Calculated properties

K3YB2O6 [Pnnm] / DFT (LDA) / calculated largest gap near E_F: 2.845 eV / calculated electronic gap between occupied and empty levels: 2.845 eV
MgSO4 (magnesium sulphate) [Pmn2_1, no. 31] / DD-r²SCANH / calculated largest gap near E_F: 10.43 eV / calculated electronic gap between occupied and empty levels: 10.43 eV